DFT results

At the r²SCAN+rVV10 level, Cs₂HgSnPo₄ in #21 shows a magnetic moment of 0.00 μB/atom.
According to r²SCAN+rVV10, KVTeO₆ in #143 has a density of 3.97 g/cm³ and a cohesive energy of 4.68 eV/atom.
According to HSE06, TlAgHgO₂ in #15 has a computed least direct gap of 2.61 eV.
At the r²SCAN+U level, TlCo₂Cl₆ in #162 shows a formation energy of -0.97 eV/atom.
At the PBE level, CsFe₂O₃(OH) in #40 shows a density of 3.95 g/cm³, an energy above competing phases of -20 meV/atom and a cohesive energy of 4.52 eV/atom.
At the r²SCAN+U level, Cr₂O₃F in #38 shows a density of 4.74 g/cm³, an energy above competing phases of 9 meV/atom and a states at Fermi level of 0.17 per eV per atom.
According to r²SCAN+DMFT on the frontier bands at 600 K, paramagnetic, YRuO3 in Pnma (bands: r2scan, kelvin: 600) has a paramagnet's lasting local moment along one axis by DMFT on the frontier bands of 0.9 μB.
At the r2SCAN level, TaWB₈ in #160 shows a density of 9.10 g/cm³, a cohesive energy of 6.75 eV/atom and a states at Fermi level of 0.13 per eV per atom.
According to r2SCAN, GdIr₂Ga₂ in #129 (remark: the magnetic order is undecided) has a largest atomic moment of 7.08 μB, a magnetisation of 0.00 T, a size of the spin polarisation at Fermi level of 0.0 % and a lead of parallel spins over the best other order of -1 meV per magnetic atom.
At the r2SCAN level, Ag₃F₈ in #2 shows a largest atomic moment of 0.53 μB, a magnetisation of 0.07 T and a lead of parallel spins over the best other order of 2.1 meV per magnetic atom.
According to r²SCAN+U+rVV10, VTcBr₆ in #84 has a density of 4.55 g/cm³ and an energy above competing phases of -17 meV/atom.
At the r2SCAN level, K₂NaIrF₆ in #225 shows a formation energy of -2.54 eV/atom.
According to HSE06, Ca₂ThBr₆ in #11 has a computed least direct gap of 0.89 eV.
At the DD-r²SCANH with spin-orbit coupling level, NaGaBr₂Cl₂ in #42 shows an excess of the least direct gap over the band gap by DD-r2SCANH of 0.20 eV.
At the G0W0 with the Bethe-Salpeter equation (from r²SCAN) level, LiLa2NbO6 in R-3 shows a computed optical gap by G0W0 and the Bethe-Salpeter equation of 4.84 eV, an energy of the lowest direct exciton by G0W0 and the Bethe-Salpeter equation of 4.93 eV and a computed binding energy of the exciton that the optical gap counts of 0.90 eV.
At the r²SCAN+U level, Sr₂CuTiO₅ in #99 shows a volume of 13.2 Å³/atom.